Simulation summary

Crystal; Space group; Case; Method; Result
trigonal ordered Sn0.75Ge0.25(11-20) surface; P3m1, no. 156; 6.8 Å slab, dangling bonds saturated with H; r2SCAN meta-GGA; ionization potential 5.1 eV
orthorhombic ZnSiN2(010) surface; -; 15.6 Å thick layer; HSE06@PBE; calculated smallest direct gap 4.329 eV